Q: What does r2SCAN give for a vanadium substitutional on hafnium in monoclinic HfO2 (M_tot = 0 μ_B at q = +1, M_tot = 1 μ_B at q = 0) (remark: the host also self-traps holes; such energies were too low in their lab check)?
A: The vertical emission energy if radiative (hole capture at charge 0) is 0.49 eV and the vertical photoionization energy (hole release from charge +1) is 2.29 eV.